Formula; System; Method; Remark; ⁶⁷Zn NQCC (C_Q) [MHz]; EFG asymmetry parameter η
melt-quenched amorphous InGaZnO4 (quench rate 270 K/ps); "Zn atom (bonded to 4 O; 2.01 Å from the defect) at an O vacancy (charge +2; the missing O was bonded to 1 In, 1 Ga and 1 Zn; nearest metals In at 1.9 Å, Zn at 2.0 Å, Ga at 2.5 Å, Ga at 3.1 Å and Ga at 3.3 Å)"; r2SCAN; "such values missed their lab check; a learned potential made the glass"; -22.2; 0.84